Calculated properties

chalcopyrite AgInSe2 (I-42d), (110) surface, 8.8 Å film by DFT (PBE) => average nearest-neighbour interatomic distance 2.591 Å, film thickness measured between the outermost atomic centers 7.493 Å, separation of the closest pair of atoms 2.525 Å
Nb3Al8 intermetallic (C2/m), (110) face, thickness t = 10.6 Å by DFT (PBE) => average nearest-neighbour interatomic distance 2.707 Å, film thickness measured between the outermost atomic centers 10.13 Å, separation of the closest pair of atoms 2.677 Å
ordered In0.8Ga0.2P0.2As0.8(100) (I-4m2), thickness t = 8.4 Å by DFT (PBEsol) => average nearest-neighbour interatomic distance 2.544 Å, film thickness measured between the outermost atomic centers 6.947 Å, separation of the closest pair of atoms 2.436 Å
Ca2Ag7 intermetallic (Cmcm), (001) face, thickness t = 14.3 Å by DFT (PBE) => average nearest-neighbour interatomic distance 2.912 Å, film thickness measured between the outermost atomic centers 11.96 Å, separation of the closest pair of atoms 2.761 Å
zinc-blende TlBi(110), thickness t = 19.4 Å by r2SCAN meta-GGA (remark: doubtful: the cells may differ in a second way, such as a distortion that only some of them made, so their differences needn't come from the stated change) => average nearest-neighbour interatomic distance 2.970 Å
AuPdSn2 intermetallic, (11-20) thin film, ≈8 Å thick, Sn → Ag substitution at the outermost Sn sites by DFT (PBE) => average nearest-neighbour interatomic distance 2.759 Å, thickness between the outermost atoms 6.493 Å, substituent–host NN distance in the slab 2.804 Å
zincospiroffite (Zn2Te3O8), (001) face, thickness t = 11.5 Å by DFT (PBEsol) => average nearest-neighbour interatomic distance 1.914 Å, film thickness measured between the outermost atomic centers 10.81 Å, separation of the closest pair of atoms 1.856 Å
wurtzite aluminum arsenide(10-10), thickness t = 10.4 Å by DFT (PBEsol) => average nearest-neighbour interatomic distance 2.425 Å, film thickness measured between the outermost atomic centers 8.625 Å, separation of the closest pair of atoms 2.363 Å
silica(100) (Pna21), thickness t = 12.7 Å by DFT (PBEsol) => average nearest-neighbour interatomic distance 1.588 Å, film thickness measured between the outermost atomic centers 11.61 Å, separation of the closest pair of atoms 1.527 Å
titanium germanide (TiGe) (P63/mmc), (0001) face, thickness t = 15.2 Å by DFT (PBE) => average nearest-neighbour interatomic distance 2.526 Å, film thickness measured between the outermost atomic centers 12.89 Å, separation of the closest pair of atoms 2.482 Å
strontium disilicide, (11-20) thin film, ≈10 Å thick, Sr → Ba substitution at the outermost Sr sites by DFT (PBEsol) => average nearest-neighbour interatomic distance 2.658 Å, thickness between the outermost atoms 8.711 Å, substituent–host NN distance in the slab 3.394 Å
Cd2SnO4 (Pbam), (010) surface, 10.0 Å film by DFT (PBEsol) => average nearest-neighbour interatomic distance 2.101 Å, film thickness measured between the outermost atomic centers 8.631 Å, separation of the closest pair of atoms 2.041 Å
Na2MgPb (P63/mmc), (10-10) surface, 4.5 Å film by DFT (PBE) => average nearest-neighbour interatomic distance 2.955 Å, film thickness measured between the outermost atomic centers 2.975 Å, separation of the closest pair of atoms 2.754 Å
NiSi, (001) film, about 8 Å thick, with Ge for the outermost Si by DFT (PBE) => average nearest-neighbour interatomic distance 2.297 Å, thickness between the outermost atoms 7.643 Å, substituent–host NN distance in the slab 2.389 Å
delta′-niobium nitride(10-10), thickness t = 12.8 Å by DFT (PBEsol) => average nearest-neighbour interatomic distance 2.159 Å, film thickness measured between the outermost atomic centers 11.57 Å, separation of the closest pair of atoms 2.117 Å
ordered ZnS0.75Te0.25(11-20) (P3m1), thickness t = 5.9 Å by DFT (PBEsol) => average nearest-neighbour interatomic distance 2.309 Å, film thickness measured between the outermost atomic centers 4.745 Å, separation of the closest pair of atoms 2.241 Å